{"formula": "interstitial Cl in a stack of amorphous HfO2 and amorphous SiO2 between TiN(001) electrodes with 1.7 more O per nm²", "case": "2.3 Å from the electrode's outer plane at interface 1 (with the amorphous HfO2), 8.6×10¹³ per cm²", "xc": "hybrid DFT (HSE06)", "remark": "one site in one model; the defect moves or rebonds away from this site", "electrons donated by the defect to the electrode (Bader)": -0.51, "Bader charge on Cl [e]": -0.73}